{"compound": "Nb4AuGeC2", "space_group": "P-6m2", "method": "DFT-r2SCAN", "11 component of the elastic stiffness tensor in Voigt notation [GPa]": 277, "12 component of the elastic stiffness tensor in Voigt notation [GPa]": 124, "13 component of the elastic stiffness tensor in Voigt notation [GPa]": 179, "33 component of the elastic stiffness tensor in Voigt notation [GPa]": 280, "44 component of the elastic stiffness tensor in Voigt notation [GPa]": 92.4}
{"compound": "Te (tellurium)", "space_group": "Cmmm", "method": "r²SCAN+rVV10", "remark": "elastically unstable", "44 component of the elastic stiffness tensor in Voigt notation [GPa]": -1.3, "55 component of the elastic stiffness tensor in Voigt notation [GPa]": -1.1, "66 component of the elastic stiffness tensor in Voigt notation [GPa]": 8.3}
{"compound": "calcium gallium bismuth phosphide (Ca2GaBiP)", "space_group": "P21/m", "method": "r²SCAN+rVV10", "remark": "elastically unstable", "11 component of the elastic stiffness tensor in Voigt notation [GPa]": 53.5, "12 component of the elastic stiffness tensor in Voigt notation [GPa]": 25.5, "13 component of the elastic stiffness tensor in Voigt notation [GPa]": 30.9, "22 component of the elastic stiffness tensor in Voigt notation [GPa]": 91.2, "23 component of the elastic stiffness tensor in Voigt notation [GPa]": 20.5, "33 component of the elastic stiffness tensor in Voigt notation [GPa]": 57.6}
{"compound": "LaSbO2Se", "space_group": "Cmcm", "method": "DFT-r2SCAN", "11 component of the elastic stiffness tensor in Voigt notation [GPa]": 188, "12 component of the elastic stiffness tensor in Voigt notation [GPa]": 51.8, "13 component of the elastic stiffness tensor in Voigt notation [GPa]": 51.9, "22 component of the elastic stiffness tensor in Voigt notation [GPa]": 105, "23 component of the elastic stiffness tensor in Voigt notation [GPa]": 45.5, "33 component of the elastic stiffness tensor in Voigt notation [GPa]": 224}